Q: What does LAK on r2SCAN geometries give for an H atom (of a hydroxyl; nearest O at 0.982 and 1.69 Å; its O has In at 2.11 Å (which has 6 O), In at 2.25 Å (5 O), In at 2.26 Å (6 O)) at interstitial H (charge -1; as a hydroxyl; nearest metals Zn at 2.2 Å, In at 2.3 Å, In at 2.6 Å, In at 2.8 Å and In at 3.4 Å) in amorphous oxide of In and Zn in the atomic ratio 5:1 (remark: such values missed their lab check, which had only other elements; a learned potential made the glass; it may ionize in a larger cell; metals trap two of the electrons, and in HSE06 such forms are almost never as stable as charge +1)?
A: The electric quadrupole coupling constant C_Q of the ²H nucleus is 0.234 MHz and the EFG asymmetry parameter η is 0.04.